Computed values

- otherwise clean GaN(10-10) under +1.5% in-plane strain, reaction CH3* + H* → CH4(g) (recombinative desorption) at two bonded surface atoms (Ga-CH3 and N-H), 1.35 nm² supercell: r²SCAN+rVV10 transition-state interatomic distance of the C–H bond made in the reaction 1.37 Å, R(Ga-C) in the transition-state geometry, bond broken 2.20 Å, R(N-H) in the transition-state geometry, bond broken 1.45 Å, lower bound on the imaginary vibrational wavenumber of the transition state 1503 cm-1